[PBEsol] sodium hexafluoroarsenate(001) surface in Fm-3m, d_slab = 4.0 Å: E_vac − E_VBM = 9.43 eV
[PBE+D3] InGa2Al2As5 in Cm (remark: doubtful: it includes the strain energy of another functional's geometry): E_f = -0.38 eV/atom
[vdW-DF-C09] silica in P1, neutral O vacancy defect (site 6 of 8), periodic cell with 24 atoms: theoretical widest DOS gap near the Fermi level E_F = 5.675 eV, theoretical E_LUMO − E_HOMO = 5.675 eV [experiment: undoped SiO2 (quartz, P3121): band gap = 9.0 eV (approximate)]
[rev-vdW-DF2] Al₂GaInSe₆ in R3, neutral Se vacancy defect (site 1 of 2), 30-site supercell, all Δμ = 0 relative to the elemental phases (remark: doubtful: it includes the strain energy of another functional's geometry): formation energy E_f = 1.66 eV
[PBE] Ta6C2N in P312, neutral N interstitial, 27-atom cell: maximum host-atom displacement = 0.104 angstrom
[SevenNet-l3i5+D3(BJ) (machine-learned potential)] thortveitite-type indium disilicate, neutral O vacancy defect (site 1 of 3), 33-site supercell, all Δμ = 0 relative to the elemental phases: formation energy E_f = 5.18 eV
[PBE] CsSeO₄ in I4₁/amd (remark: doubtful: it includes the strain energy of another functional's geometry): E_f = -0.79 eV/atom
[PBE+D3] AlLiPI in R3m, Hg dopant on a Li site, 1/7 substitution: N(E) within ~0.4 eV of E_F = 0.198 states/eV per atom